DFT results

crystal  symmetry  functional  formation energy [eV per atom]
lanthanum chromium arsenide (LaCr3As3)  Pnma  r²SCAN+rVV10  -0.6